## MgIrCoAl in #216, Rh dopant on a Co site (RhCo), 1 in 8
DFT (r2SCAN) results
substitution energy: -1.47 eV

## AgAuSn in #216, neutral Sn antisite on the Ag site (SnAg), 24-atom cell
DFT (r2SCAN) results
density of states within about 0.4 eV of the Fermi level: 0.352 states/eV per atom

## Au2Ag7Ga2 in C2/m, (010) surface, 8.0 Å film
DFT (r2SCAN) results
surface energy: 1.11 J/m²

## Mg3Pt3Zn2 in #193, Ga dopant on a Zn site (GaZn), 1 in 8
DFT (LDA) results
density of states within about 0.4 eV of the Fermi level: 0.372 states/eV per atom